## Fe on Ga's site with added H near the interface of Al2O3 on GaN(0001), interface 1 (Al2O3 on Ga-polar GaN(0001)), 3.4 Å into the GaN
DFT-HSE06 results
remark: one site in one model; the passivant doesn't stay bonded at the defect; its depth differs with its charge; not checked against measurements
E_b,H (positive if bound) w.r.t. interstitial H 5.1 Å into GaN at E_F = E_V(GaN): 0.20 eV